{"formula": "TiAl on AlSb(001)", "xc": "r2SCAN meta-GGA", "areal energy density of the interface [J m⁻²]": 0.98}